PBEsol gives hexagonal La$_{2}$O$_{3}$ (under biaxial strain of +0.75% in the (0001) plane) a strain perpendicular to the (0001) plane of -0.976 %.

HSE06@PBE gives monoclinic SbGaAlN$_{3}$ (space group Cc) a calculated smallest direct gap of 2.755 eV.

PBE predicts that MgCdZn2Se4 (space group Pm) has a volume per atom of 25.9 A^3/atom.

rev-vdW-DF2 gives monoclinic ordered MoSe$_{0.25}$Te$_{1.75}$ (space group Pm) (under biaxial strain of -1.5% in the (001) plane) a maximum distance from Mo to its first-shell neighbors of 2.729 Å and a strain perpendicular to the (001) plane of 0.805 %.